We ran r2SCAN meta-GGA on HfNb2TaC4 (space group Pmm2) and found that its V/N is 11.5 Å3/atom.
We ran HSEsol on ordered In0.5Ga0.5As0.25P0.5Sb0.25 (space group P2) (at 1.5 GPa) and found that its theoretical smallest valence-to-conduction band gap at the same k-point is 0.590 eV.